- Si(100)-(2×1):H with H–Si–Si–H dimers, O atom (in ClOS; bonded to S, and to Si of the surface) of reacted SOCl2 (split into ClOS (on Si) and Cl (on Si)), surface coverage 0.85 nm⁻²: r2SCAN on r2SCAN+rVV10 geometries (remark: other products may be lower) Bader atomic charge q(O) in the electronic ground state -1.38 e, Bader charge on core-ionised O, counting the hole's positive charge -0.83 e, number of electrons gained by the adsorbate on core-hole formation from Bader analysis, which overestimates the charge transfer 0.23
- HfO2 (Pca21), interstitial H next to interstitial O, in its lowest form at each charge: hybrid DFT (HSE06) (remark: not checked against measurements) trace of the relaxation volume tensor for q = -3, EF at the VBM 11.3 Å^3, relaxation volume in charge state -3 with the Fermi level at the conduction band minimum 7.1 Å^3, linear strain dependence of the formation energy under in-plane biaxial tension on (001), defect charge -3, Fermi level pinned at the valence band edge -105 meV/%, strain derivative of the defect formation energy under uniaxial tension along [100], charge state -3, Fermi level at the VBM 48 meV/%
- phosphosilicate glass with one P to eight Si (modelled as Si32P4O74), one H2O molecule, at one cell's bottleneck, in a ring of 8 Si, 1 P and 9 O atoms, centred 2.15 Å from the nearest atom of the undisturbed glass, closest contact H to O 1.78 Å: rev-vdW-DF2 on r2SCAN+rVV10 geometries (remark: not checked against measurements; the glass is a bond-switching model) permeation energy barrier ΔE_perm (top of the easiest pathway through the glass, with the free gas as zero) 0.33 eV, Ea for diffusion (highest transition state on the easiest route through the glass vs. the most stable site) 0.86 eV
- coincidence interface of NiAl(110) with O-terminated α-quartz SiO2(0001), 15:8 coincidence cell, rotation angle 30°, SiO2 strained by 2.9% and 0.8%: DFT (r2SCAN) (remark: this method missed its lab check; an idealized interface; a lower structure may exist; the partner has distorted; the bare oxygen-rich face may have a lower form) work of adhesion 5.00 J/m^2, work of separation with each face keeping its interfacial atoms 5.68 J/m^2
- CF4 adsorbed on bare amorphous InGaZnO4, coverage 0.86 per nm², intact: r2SCAN+rVV10 (remark: not checked against measurements; one small patch, and a learned potential made the glass) adsorption energy E_ads (negative = exothermic) -0.48 eV
- gaseous SbO2, name: antimony dioxide: ωB97M-V//ωB97X-D3(BJ) contribution of oxygen 2p atomic orbitals to the molecular orbital that loses an electron on vertical ionization 90 %, contribution of antimony 5s atomic orbitals to the molecular orbital that loses an electron on vertical ionization 4 %, root-mean-square orbital radius r_rms of the electron removed by vertical ionization 1.4 Å
- a C dangling bond (backed by three Si) near the interface of Al2O3 on 4H-SiC(0001), 1.1 Å into the 4H-SiC from interface 2, the C face, (000-1), of 4H-SiC against Al2O3: hybrid DFT (HSE06) (remark: one site in one model) total spin magnetization in charge state -1 0.00 Bohr magnetons, shortest bond distance from the C atom, to a neighbouring Si, charge state -1 1.824 Å, q_IAO(C), charge state -1 -1.11 e
- a-SiO2 (4.1 Si-CH3/nm²), C atom (in a molecule with no bond to the surface; bonded to 3 C and Hf; one of 2 alike) of intact adsorbed Hf(MeCp)2Me(OMe), surface coverage 0.69 nm⁻²: r2SCAN on r2SCAN+rVV10 geometries (remark: one small patch, and a learned potential made the glass) Bader atomic charge q(C) in the electronic ground state -0.15 e, Bader charge on core-ionised C, counting the hole's positive charge -1.27 e, number of electrons gained by the adsorbate on core-hole formation from Bader analysis, which overestimates the charge transfer 0.04, range of initial-state C 1s core-level shifts among like atoms (max − min) 0.25 eV
- W(110) (clean surface), reaction HfCl4 → HfCl3* + Cl* at a full inhibitor layer of benzotriazole (bound by benzotriazole → C6H5N3*; 2.0 per nm²), A = 1.48 nm², P = 10 Pa: transition-state theory on optB88-vdW//r2SCAN+rVV10 (remark: not checked against measurements; the product can fall back, so it assumes a further step that takes 1 s; with estimated vibrations) common logarithm of the net per-site reaction rate in s⁻¹ at 150 °C, competition from other reactions ignored 4.1, common logarithm of the net per-site reaction rate in s⁻¹ at 250 °C, competition from other reactions ignored 2.7, common logarithm of the net per-site reaction rate in s⁻¹ at 350 °C, competition from other reactions ignored 0.1
- thermal ALD of Ru on Ru(0001) from Ru(EtCp)(dmpd), then O2, then CH3OH, doses: 10 Pa for 2 s then 100 Pa for 10 s then 100 Pa for 10 s, with 5 s purges, dmpd: 2,4-dimethylpentadienyl: a mean-field microkinetic model on rev-vdW-DF2 (worse than guessing on published processes) (remark: this model missed its lab check; the model has no sink for the precursor's carbon, so any that stays limits growth; no growth of Ru, with solid RuO2 favoured; that may be false, as this functional puts deposition too far uphill) net growth per cycle of ruthenium at a deposition temperature of 100 °C 0.00 atoms/nm²
- fluorine-on-oxygen substitutional defect in amorphous indium-gallium-zinc oxide (In:Ga:Zn molar ratio of 3:2:1), at the oxygen site whose three bonds to indium measured 2.08, 2.13 and 2.27 Å before defect formation: hybrid DFT (HSE06) (remark: a learned potential made the glass; not checked against measurements; one site in one model) Ec − ε(+1/−1) -0.45 eV
- an isolated pair of neutral Br and Pt atoms, lowest electronic state found, relative to the separate atoms: scalar-relativistic Hartree-Fock (remark: not checked against measurements; lacks spin-orbit coupling, which matters here) interatomic potential energy U(r) at r = 1.8 Å 3.667 eV, interatomic potential energy U(r) at r = 2 Å -0.008 eV, interatomic potential energy U(r) at r = 2.2 Å -1.386 eV
- amorphous oxide with a metal composition of In:Ga:Zn = 3:1:1, O atom (neighbours Ga at 1.85 Å (which has 4 O), In at 2.10 Å (5 O), In at 2.19 Å (6 O)), defect-free, melt-quenched sample 2: LAK ΔSCF on r2SCAN geometries (remark: not checked against measurements; a learned potential made the glass) EB(O 1s) − ⟨EB(O 1s, defect-free film)⟩ 0.35 eV
- gas-phase reaction InH2(NiPr2) → InH + HNiPr2: transition-state theory on ωB97M-V//PBE0-D3(BJ) (remark: not checked against measurements) log10(k∞/s⁻¹) at 200 °C -9.4, log10(k∞/s⁻¹) at 300 °C -5.4, log10(k∞/s⁻¹) at 400 °C -2.6
- Mo(C6H6) on CN/Mo(110) at a precoverage of 4.5 CN/nm², simulation cell of 1.12 nm² in the surface plane: optB88-vdW//rev-vdW-DF2 (remark: the same calculation in rev-vdW-DF2 missed its lab check on clean surfaces; the layer rearranges into a higher form than its reference, and a lower one may exist; it binds differently on the clean surface) adsorption energy relative to that on the clean surface (positive = destabilized) -0.46 eV
- amorphous In-Zn oxide (In:Zn = 5:1), In atom (bonded to 6 O; to 5 O without the defect; 2.65 Å from the defect) at interstitial H (charge +1; as a hydroxyl; nearest metals In at 2.5 Å, In at 2.6 Å, In at 2.7 Å, In at 2.9 Å and In at 3.0 Å): DFT (r2SCAN) (remark: such values missed their lab check, which had only other elements; a learned potential made the glass) ¹¹⁵In NQCC (C_Q) 173 MHz, η (EFG) 0.69
- amorphous Al2O3 surface bearing 7.2 OH groups per nm², reaction O-H* + SiH3(nBu) → O-SiH2(nBu)* + H2 (SiH3(nBu) = butylsilane), A = 1.11 nm², P = 10 Pa: transition-state theory on r2SCAN+rVV10 (remark: this method missed its lab check on sticking probabilities; a higher saddle may lie on the way; includes a surface proton's move; one patch of a glass that a learned potential made; the slab has a lower form) Arrhenius parameter Ea for the rate constant from the adsorbed state at 250 °C 0.69 eV, lg(A/s⁻¹) for the forward reaction of the adsorbed reactant, T = 250 °C 11.0, log10 k_fwd (k_fwd in s⁻¹, adsorbed reactant) at 250 °C 4.4
- C at the coincidence boundary between Ir (111) and Ti (0001), areal solute density 1/1.02 nm⁻², commensurate 16:13 surface cells, θ = 13.9°, ε(Ti) = 2.7%, 2.7%: DFT (PBEsol) (remark: the same calculation in r2SCAN missed its lab check; an idealized interface, with no sites tried inside the Ti; the interface's composition is only metastable; a lower structure may exist; the conductor would break within itself first) free-surface minus interface segregation energy per solute atom (Rice-Wang, negative = embrittling), with the solute on the Ti fracture surface -1.02 eV
- 8-cation-layer unsupported (100) slab of anatase TiO2 (space group I41/amd), biaxially strained by +2%, no adsorbates: r2SCAN+rVV10 (remark: not checked against measurements) surface energy γ (mean of both faces, relative to the equally strained crystal) 1.00 J/m^2, unsigned vacuum potential jump ΔV_vac between opposite faces 0.00 eV
- atomic I adsorbed on Si-terminated CoSi2(111) precovered with 16.1 Si per nm², simulation cell of 1.12 nm² in the surface plane: rev-vdW-DF2 minimum bond length from adsorbed-species iodine to surface silicon 2.48 Å
- the C11b MoSi2(110) / 2.8 O atoms per nm² / C11b MoSi2(110) junction, listed from the bottom up, close-packed rows parallel: LAK + Landauer transport (remark: the same calculation in r2SCAN missed its lab check on sharp joins of pure metals; an idealized interface; sensitive to the cell, as the crystal has few channels) areal resistance 3.10 fΩ m², mean probability of electron backscattering at the interface 24.4 %, Landauer G/A 0.07872 ×10¹⁵ S/m²
- clean (010) face of orthorhombic NiSi (Pnma, shortest axis b), surface Ni atom (bonded to 5 Si, and to 2 C of the adsorbate; 0.2 Å above the adsorbate-free surface's top heavy atom) beside reacted MgCp2 (split into C5H5Mg (on Ni) and C5H5 (on Ni and Si)), surface coverage 0.89 nm⁻²: r2SCAN on r2SCAN+rVV10 geometries (remark: the thin slab distorts; the surface is metastable, as it has a lower form; other products may be lower) Bader atomic charge q(Ni) in the electronic ground state -0.05 e, Bader charge on core-ionised Ni, counting the hole's positive charge 0.23 e
- gas-phase dissociative ionization e⁻ + TaCpCl4 → TaCpCl3⁺ + Cl + 2 e⁻: PBE0-D3(BJ)//ωB97X-D3(BJ) (remark: not checked against measurements) reaction threshold energy from thermochemistry at 0 K 9.65 eV
- Rh(CH3C(O)CHC(CH2)O)(C2H4)2 adsorbed on Rh(111) precovered with 15.9 Si per nm², simulation cell of 1.57 nm² in the surface plane: rev-vdW-DF2 (remark: this method missed its lab check on clean surfaces; it binds differently on the clean surface) adsorption energy relative to that on the clean surface (positive = destabilized) 0.39 eV
- the reaction Me-amd* → CH3CNCH3* + CH3N* on Al/Sc-terminated Al3Sc(111), Me-amd: N,N'-dimethylacetamidinate: rev-vdW-DF2 (remark: not checked against measurements) energy of reaction with all species adsorbed separately -0.94 eV
- amorphous oxide with a metal composition of In:Ga:Zn = 3:1:2, O atom (bonded to 1 In, 1 Ga and 1 Zn; 3.19 Å from the defect) at an O vacancy holding one H (charge +1; as H on metal; the missing O was bonded to 3 In and 1 Ga; nearest metals In at 2.0 Å, In at 2.2 Å, In at 2.3 Å, Ga at 2.8 Å and Zn at 3.2 Å): DFT (r2SCAN) (remark: not checked against measurements; a learned potential made the glass; without the cell's charged background, about 0.2 eV higher per unit of positive charge; with the core hole its sign may differ) O 1s binding energy shift in the initial-state approximation, relative to the O mean in the pristine film -0.36 eV, initial-state O 1s core-level binding energy shift relative to the same atom in the defect-free structure 0.13 eV
- amorphous GaZnO_x (Ga/Zn = 1/5), Zn atom (bonded to 3 O; 3.76 Å from the defect) at interstitial H (charge +1; as a hydroxyl; nearest metals Ga at 2.3 Å, Zn at 2.6 Å, Ga at 2.7 Å, Zn at 2.9 Å and Zn at 3.1 Å): DFT (r2SCAN) (remark: such values missed their lab check; a learned potential made the glass) ⁶⁷Zn quadrupolar coupling constant C_Q 49.2 MHz, η (EFG) 0.68
- Cu(111) (clean surface), reaction Mo(MeCp)(CO)2(NO) → Mo(MeCp)(CO)2* + NO* (Mo(MeCp)(CO)2(NO) = dicarbonyl(methylcyclopentadienyl)(nitrosyl)molybdenum), A = 0.88 nm², P = 10 Pa: transition-state theory on optB88-vdW//r2SCAN+rVV10 (remark: r2SCAN+rVV10 missed its lab check on sticking probabilities; a structure isn't fully relaxed) log10 k_fwd (k_fwd in s⁻¹, adsorbed reactant) at 250 °C 6.9
- gaseous SiMe4, name: tetramethylsilane: binary-encounter-Bethe (BEB) theory on Hartree-Fock orbitals with an ωB97M-V threshold (remark: not checked against measurements) 12 eV total electron ionisation (EI) cross-section 0.621 Å², 15 eV total electron ionisation (EI) cross-section 1.90 Å², 20 eV total electron ionisation (EI) cross-section 5.66 Å², 30 eV total electron ionisation (EI) cross-section 10.8 Å², 50 eV total electron ionisation (EI) cross-section 14.9 Å², 70 eV total electron ionisation (EI) cross-section 15.5 Å²
- one Y atom on freestanding single-layer h-BN with an isolated N monovacancy, relaxed adsorption geometry, approach from above: r2SCAN+rVV10 (remark: this method missed its lab check) atom height above the monolayer mid-plane 2.15 Å
- the gas-phase dissociative electron attachment e⁻ + Ru(O)H2 → Ru(O)H + H⁻: r2SCAN-D4//ωB97X-D3(BJ) (remark: not checked against measurements) reaction threshold energy from thermochemistry at 0 K 2.13 eV
- reaction IrCp(CO)2* + H* → Ir(CO)2* + CpH* on Ir(111): r2SCAN+rVV10//rev-vdW-DF2 (remark: the same calculation in rev-vdW-DF2 missed its lab check; the saddle is only one stage's, and another may be higher; a lower path, on which other bonds change too, may exist; DFT didn't follow the whole path) activation barrier with respect to the separately adsorbed reactants 1.38 eV